formula; case; theory; remark; per-cell infrared absorption intensity for light polarized normal to the surface [km/mol]
α-cristobalite SiO2(101) with 4.9 single silanols per nm²; band of the antisymmetric Ga-C stretch of CH3 bonded to Ga (one mode per cell) at the reacting site after the step O-H* + GaMe3 → O-GaMe2* + CH4, 1.6 nm² cell; r²SCAN+rVV10; "not checked against measurements; the product may have lower forms"; 1.2
otherwise H-covered Si(001)-2×1; "band of the skeletal bend at B bonded to two Cl and Si (mixed with the skeletal bend at Si bonded to B and three Si; motion of the slab's own bonds; one mode per cell) at the reacting site after the step BCl3(g) → BCl2* + Cl* (at the two atoms of one dimer (bare Si and bare Si)), 2.4 nm² cell"; rev-vdW-DF2; "not checked against measurements; the product may have lower forms"; 0.5